First-principles data

r2SCAN gives W on the Co site at the Σ11 (113)[1-10] symmetric tilt grain boundary in fluorite CoSi2 (Co-site substitution at the site of greatest compression, GB area per solute 0.94 nm²) (remark: not checked against measurements; the solute relaxes over 1 Å off that site) an energy change on moving the solute from a substitutional site in bulk CoSi2 to the segregation site of -0.10 eV.